Computed values

Task: estimate the r2SCAN result for RbLiSeO4 [P63].
Answer: ΔE$_f$ -1.6 eV per atom

Q: What does r2SCAN+U give for beta-Na$_2$MnP$_2$O$_7$?
A: The P–O nearest-neighbor distance is 1.51 Å, the Mn–O nearest-neighbor distance is 2.08 Å and the Na–O nearest-neighbor distance is 2.21 Å.

Task: estimate the r2SCAN result for monoclinic Ce1 Ge2 O6 [C2/c].
Answer: average volume of cerium atoms by Bader partitioning 16.6 Å3, average volume of germanium atoms by Bader partitioning 7.9 Å3 and average volume of oxygen atoms by Bader partitioning 17.0 Å3

Task: estimate the r2SCAN result for BaCaZn$_3$ [Cmcm, #63].
Answer: modulus of rigidity 8.4 GPa, tensile modulus 23.2 GPa, ν 0.38, density 4.50 g/cm³, incompressibility K 30.9 GPa and Ranganathan–Ostoja-Starzewski anisotropy index 0.73

Task: estimate the r2SCAN result for Sc$_2$Mg$_2$Pd [I4/mmm, #139].
Answer: Sc-3d N(E$_F$) per eV per Sc atom 0.67 and Pd-4d N(E$_F$) per eV per Pd atom 0.17

Task: estimate the r2SCAN result for La2CrO6 [C2/c].
Answer: elastic stiffness C44 64.7 GPa, elastic stiffness C55 38.9 GPa, elastic stiffness C66 32.3 GPa, elastic stiffness C15 -13.2 GPa, elastic stiffness C25 7.9 GPa and elastic stiffness C35 7.9 GPa

Task: estimate the r2SCAN+rVV10 result for BaAu$_2$GeTe$_2$Se$_2$ [C2, #5] (remark: elastically unstable).
Answer: elastic stiffness C44 3.6 GPa, elastic stiffness C55 12.0 GPa, elastic stiffness C66 8.4 GPa, elastic stiffness C15 -15.3 GPa, elastic stiffness C25 1.4 GPa and elastic stiffness C35 -6.3 GPa

Q: What does r2SCAN give for ScMgZn2 [Cmcm]?
A: The average volume of scandium atoms by Bader partitioning is 12.5 Å3, the average volume of magnesium atoms by Bader partitioning is 6.5 Å3 and the average volume of zinc atoms by Bader partitioning is 26.0 Å3.

Task: estimate the r2SCAN+rVV10 result for CuCrP$_2$S$_6$ [P2$_1$/c, #14].
Answer: bulk modulus K 38 GPa

Task: estimate the r2SCAN result for Ag$_2$Cu$_2$TeO$_6$ [C2/m, #12].
Answer: hydrostatic pressure coefficient of the energy gap -38.3 meV/GPa, calculated band-gap deformation potential dE_g/d ln V 1.53 eV, slope of ln(magnetic moment) vs. ln(volume) -0.07 and incompressibility K 40.0 GPa

Q: What does r2SCAN give for Ca$_2$Ir$_3$Al [R$\bar{3}$m, #166]?
A: The volume per atom is 18 Å3/atom.

Q: What does r2SCAN give for BaPd$_3$Sb$_2$ [C2/m, #12]?
A: The L* value is 70, the redness (a*) is 1, the b* value is 3 and the chroma C* is 3.

Task: estimate the r2SCAN result for PaCrAl [C2/m, #12].
Answer: real dielectric function ε$_1$(633 nm) 0.26 and Im(ε) at 633 nm 26

Q: What does r2SCAN give for BaRh3 [R-3m]?
A: The distance between nearest rhodium atoms is 2.58 Å and the Ba–Rh nearest-neighbor distance is 3.18 Å.

Q: What does r2SCAN give for V4GaAl4 [I4/mmm]?
A: The L* value is 79, the redness (a*) is -2, the b* value is 2 and the chroma C* is 3.

Task: estimate the r2SCAN result for BaMg$_2$In$_4$Al [R$\bar{3}$m, #166].
Answer: ω$_p$ 5.42 eV, Fermi velocity v$_F$ (rms) 9.25 ×10⁵ m/s, product of resistivity and mean free path 16.8 ×10⁻¹⁶ Ω m², smallest principal plasma frequency 2.58 eV, highest plasma frequency ω$_p$ in any direction 6.38 eV and figure of merit ρλ along the optimal transport axis 12.5 ×10⁻¹⁶ Ω m²

Q: What does r2SCAN give for Hf3O [R-3c]?
A: The O quadrupolar coupling constant C$_Q$ (absolute value) is 0.101 MHz and the highest O NQR frequency is 0.030 MHz.

Q: What does HSE06 give for Ba$_3$SbP [P2$_1$/c, #14]?
A: The calculated bandgap energy is 1.3 eV.

Q: What does r2SCAN shifted to the HSE06 gap + spin-orbit coupling give for Sr$_3$PbBr$_8$ [C222, #21]?
A: The index of refraction for a-polarized light (589 nm) is 1.83, the refractive index n along [010] at λ = 589 nm is 1.85 and the n$_c$(589 nm) is 1.87.

Q: What does r2SCAN give for LaIrPdP2 [P4/nmm]?
A: The reflectivity at 450 nm is 35 %, the reflectivity at 550 nm is 36 %, the reflectivity at 633 nm is 41 % and the reflectivity at 650 nm is 43 %.

Q: What does r2SCAN give for NaTlCu$_2$F$_8$ [I422, #97]?
A: The volume per atom is 12 Å3/atom.

Q: What does r2SCAN give for ScAsSe [I4/mmm, #139]?
A: The interband part of Im ε(ω) at a photon energy of 0.5 eV is 10, the interband part of Im ε(ω) at a photon energy of 0.75 eV is 4.8, the interband part of Im ε(ω) at a photon energy of 1 eV is 6.4, the interband part of Im ε(ω) at a photon energy of 1.25 eV is 13, the interband part of Im ε(ω) at a photon energy of 1.5 eV is 11 and the interband part of Im ε(ω) at a photon energy of 2 eV is 11.

Q: What does r2SCAN give for Ti2AlO [P63/mmc]?
A: The Ti-3d N(E$_F$) per eV per Ti atom is 1.03, the Al-3p N(E$_F$) per eV per Al atom is 0.084 and the O-2p N(E$_F$) per eV per O atom is 0.15.

Q: What does r2SCAN+U give for Ni$_2$PtF$_8$ [C2/m, #12]?
A: The conduction-band effective mass is 3.40 m_0.